GGA-PBEsol run on CdMgSSe (space group P3m1) (remark: doubtful) finished: linear thermal expansivity along c at 300 K = 0.841 ×10⁻⁶ K⁻¹